Calculated properties

crystal; space group; case; functional; remark; result
clean C54-TiSi2(001) surface; -; "MoO2Cl2 adsorbed on a full inhibitor layer of pyridine (bound by pyridine → C5H4N* + H*; 3.8 per nm²), less one molecule per cell,, 1.57 nm² cell"; transition-state theory on r²SCAN+rVV10; "not checked against measurements; the slab has a lower form; with estimated vibrations"; "Arrhenius Ea for molecular desorption at 400 °C 1.62 eV; base-10 logarithm of the Arrhenius A factor for non-dissociative desorption in s⁻¹ at 400 °C 17.9; log10 of the rate coefficient for molecular desorption in s⁻¹ at 250 °C 2.2; log10 of the rate coefficient for molecular desorption in s⁻¹ at 400 °C 5.7; log10 of the rate coefficient for molecular desorption in s⁻¹ at 550 °C 7.9"
the fcc Cu(111) / CrB-type ZrAl(001) junction; -; listed from the bottom up, matched at 20:6 surface cells, strained by up to 1.1%, each crystal's close-packed rows turned from the last one's by 2°; PBEsol + Landauer transport; "the same calculation in r2SCAN missed its lab check on sharp joins of pure metals; an idealized interface"; "ASR (area-specific resistance) 2.27 fΩ m²; mean electron reflectance for upward incidence from the lower Cu 77.1 %; average electron reflection probability on incidence from the upper ZrAl 38.8 %; Landauer–Büttiker conductance per unit area 0.2555 ×10¹⁵ S/m²"
isolated slab with 4 metal-atom layers built from bulk non-polar Pbcn ZrO2 in the (110) orientation; -; indexed on a 5.0 × 5.6 × 5.2 Å cell, with 2 H2O taken up on each face per 39 Å² cell; r²SCAN+rVV10; "not checked against measurements; the Pbcn crystal isn't quite a minimum; it may have no barrier to the lower form; only metastable"; "surface stress fxx (x along the 5.18 Å cell edge, tensile > 0) 3.08 N/m; tension-positive surface stress at right angles to the cell's 5.18 Å side 4.34 N/m; surface shear stress magnitude along the 5.18 Å cell vector 0.93 N/m"
zinc-blende ZnSe; F-43m; Ge_Se; HSE; "a charge may not be stable; the host's gap may be too narrow"; "(2+/1+) CTL above the VBM 0.61 eV; (2+/1+) CTL below the CBM 1.81 eV; (1+/0) CTL above the VBM 0.70 eV; (1+/0) CTL below the CBM 1.72 eV"